Calculated properties

Calculations on the recoil ejection of O from the surface of fluorinated rutile GeO2(110), with 5.6 terminal F and 5.6 bridging F per nm² (1.07 nm² slab at 0 K, O launched along the outward normal from 1.85 Å below the top atom, 3 bonds to substrate Ge) with r2SCAN+rVV10 on r2SCAN geometries (remark: not checked against measurements) yield a frozen-atom removal energy (to take neutral O far away with every atom frozen) of 7.95 eV.
With r²SCAN, we obtain for an O atom (bonded to 3 In; 3.13 Å from the defect) at an O vacancy (charge +2; the missing O was bonded to 3 In; nearest metals In at 2.2 Å, In at 2.5 Å, In at 3.1 Å, Ga at 3.5 Å and In at 3.5 Å) in non-crystalline In–Ga–Zn oxide with [In]:[Ga]:[Zn] = 3:1:1 (remark: not checked against measurements; a learned potential made the glass; without the cell's charged background, about 0.2 eV higher per unit of positive charge; with the core hole its sign may differ) an initial-state O 1s binding-energy shift (relative to its element's mean in the defect-free film) of 0.16 eV and an initial-state O 1s binding-energy shift (relative to the same atom without the defect) of 0.09 eV.
Calculations on an O atom (neighbours Ga at 1.89 Å (which has 4 O), Ga at 1.93 Å (4 O), In at 2.30 Å (6 O), In at 2.32 Å (5 O)) in amorphous In-Ga oxide (In:Ga = 3:1) (defect-free, quenched sample 6, 1 eV broadening, energy scale calibrated to ZnO's measured peak) with r2SCAN with a full core hole (remark: not checked against measurements; a learned potential made the glass) yield a peak cross-section of the O K-edge absorption (1st of 3 peaks) of 1.31 Mb, a peak cross-section of the O K-edge absorption (2nd of 3 peaks) of 1.07 Mb and a peak cross-section of the O K-edge absorption (3rd of 3 peaks) of 0.28 Mb.
With ωB97M-V/SMD//B3LYP-D4, we obtain for TS1 for Sc–N bond cleavage in Sc(OH)F(H$_{2}$O)-NHSc(OH)$_{2}$(H$_{2}$O) (ScN cluster model) by aqueous HF$_{2}$⁻ (3 further explicit waters, etchant at 1 mol/L, a path on which the metal first binds the new group; at this point: Sc-F forms) a Sc-N Wiberg bond order (bond to the leaving group) of 0.47, an intrinsic atomic orbital charge on the central Sc of 1.46 e, an intrinsic atomic orbital charge on the leaving N of -1.02 e and a Sc-F Wiberg bond order (forming bond) of 0.11.
Calculations on the reaction PH2C(CH3)3(g) → PHC(CH3)3* + H* (dissociative adsorption) at the two atoms of one dimer (bare As and bare As) on clean AlAs(001)-c(4×4)β (the dimer is the middle one of its block, 1.28 nm² cell) with rev-vdW-DF2//r2SCAN+rVV10 (remark: not checked against measurements; other bonds change too) yield a reaction energy (from the separated reactants to the product) of 0.89 eV.
Calculations on F on PtSi(011) (b < a < c), Si-terminated and precovered with 10.1 Si adatoms/nm² (cell cross-section 1.58 nm^2) with rev-vdW-DF2 yield a net Bader charge on the adsorbate of -0.86 e, a work function change on adsorption of 0.22 eV and a highest harmonic wavenumber of the adsorbate of 611 cm-1.
Calculations on adsorbed SiI$_{3}$N(C(CH$_{3}$)(NCH$_{3}$))(CH$_{3}$) on Ni/Si-terminated (010) NiSi (b < a < c) with r2SCAN+rVV10//rev-vdW-DF2 (remark: the same calculation in rev-vdW-DF2 missed its lab check; a lower, chelated state may have been missed) yield an adsorption energy (negative if bound) of -2.28 eV and a formation energy (against CH4(g), NH3(g), SiH4(g), HI(g) and H2(g)) of 0.06 eV.
With RPBE on rescaled rev-vdW-DF2 geometries, we obtain for F migration (inward) at ScSi(010) (Sc termination) (axes c < a < b, the most weakly bound atom of an adsorbed layer of 5.2 F atoms/nm² (3 per cell), with the others left on the surface, from its most stable site up to 2.15 Å deep to that 2.15 to 4.3 Å deep) (remark: not checked against measurements; not the effective barrier, as the route passes a lower minimum that would trap the atom) an energy of the saddle point relative to the starting site (without zero-point energy) of 0.13 eV.
Calculations on the band of the Si-O stretch of OH bonded to Si (mixed with the bend of OH bonded to Si; motion of the slab's own bonds; the higher in wavenumber of 2 such; one mode per cell) at the reacting site before the step O-H* + SiMe3(NMe2) → O-SiMe2(NMe2)* + CH4 on amorphous SiO$_{2}$ surface model (OH coverage = 4.1 nm⁻²) (supercell cross-section 1.5 nm²) with GGA-PBEsol (remark: not checked against measurements; one small patch, and a learned potential made the glass) yield an infrared intensity (per cell, field normal to the surface) of 0.0 km/mol.
Calculations on an O atom (bonded to 3 Ga; 3.65 Å from the defect) at interstitial H (charge -1; as H on metal; nearest metals Zn at 1.7 Å, Zn at 1.7 Å, Zn at 3.2 Å, Ga at 3.3 Å and Ga at 3.3 Å) in gallium zinc oxide (amorphous, 1 Ga per 1 Zn) with r²SCAN (remark: such values missed their lab check; a learned potential made the glass; usually not the lowest form at this charge) yield a quadrupole coupling C_Q of ¹⁷O of 5.41 MHz and a field-gradient asymmetry η of 0.33.
Calculations on Pt incorporated on the Al sublattice (PtAl) in α-Al$_{2}$O$_{3}$ (net charge -1, spin quantum number 1, approx. C3 local symmetry) with HSE yield a net spin on all the Al atoms of 0.00 electrons, a net spin on all the O atoms of 0.63 electrons and a net spin on all the Pt atoms of 1.37 electrons.
Calculations on the splitting of the SiHF-Si bond by NH$_{2}$O⁻ at a (100)-type edge atom of a water-solvated ten-atom silicon cage with dangling bonds saturated by hydrogen (3 extra explicit H2O, [etchant] = 1 M, associative pathway) with LC-ωPBE-D3(BJ)/SMD//B3LYP-D4 (remark: this method missed its lab check) yield a Gibbs energy of the reactant complex relative to the separated reactants (25 °C) of 17.1 kJ/mol, a Gibbs energy of the first intermediate relative to the separated reactants (adduct, 25 °C) of -39.2 kJ/mol, a Gibbs energy of the second transition state relative to the separated reactants (Si-O forms and H transfer, 25 °C) of 18.7 kJ/mol, a Gibbs energy of the second intermediate relative to the separated reactants (adduct, 25 °C) of 1.0 kJ/mol, a Gibbs energy of the third transition state relative to the separated reactants (Si-Si breaks, 25 °C) of 4.8 kJ/mol and a Gibbs energy of the third intermediate relative to the separated reactants (with the bond broken and a new group on the center, 25 °C) of -14.7 kJ/mol.
With r²SCAN, we obtain for a defect pair of interstitial Ga and Ca incorporated on the Ga sublattice (Ga$_{\mathrm{i}}$–Ca$_{\mathrm{Ga}}$) in wurtzite GaN (space group #186) (q = +2) a Bader charge of Ga (one atom 3.2 Å from the defect's centre) of 1.61 e, a Bader charge of N (one atom 3.3 Å from the defect's centre) of -1.62 e, a Bader charge of Ga (mean over 2 atoms 3.3 Å from the defect's centre) of 1.56 e, a Bader charge of N (mean over 2 atoms 3.4 Å from the defect's centre) of -1.62 e and a Bader charge of Ga (one atom 3.7 Å from the defect's centre) of 1.60 e.
Calculations on diffusion of the pair of substitutional Ti and a vacancy on Ni sites along the Σ9 (221)[1-10] symmetric tilt grain boundary in CsCl-type NiAl with GGA-PBEsol (remark: not checked against measurements) yield a segregation energy from the same defect in bulk NiAl (negative if bound) of -1.23 eV.
With RPBE ΔSCF on r2SCAN+rVV10 geometries, we obtain for a Cl atom (bonded to Al, and to 2 Mo of the surface) of intact adsorbed AlMeCl2 on adsorbate-free Mo (110) facet (surface coverage 0.89 nm⁻²) (remark: its lab check passed, but had no case like this; at best metastable, as a reacted form is lower) a core-level Cl 2p3/2 binding energy (from the Fermi level, calibrated to one measured line) of 199.34 eV.
Calculations on the aqueous oxidation of the Si-Si bond of SiH3-SiH3 (a cluster model of silicon) by H2SO5 (3 further explicit waters, etchant at 1 mol/L, its parts already together, one-step oxidation) with PBE0-D3(BJ)/SMD//B3LYP-D4 (remark: this method missed its lab check; the change with temperature is unreliable) yield a log10 of the Eyring rate per bond in s⁻¹ (80 °C, 1 mol/L of preassociated etchant) of -6.0 and a log10 of the Eyring rate per bond in s⁻¹ (130 °C, 1 mol/L of preassociated etchant) of -4.7.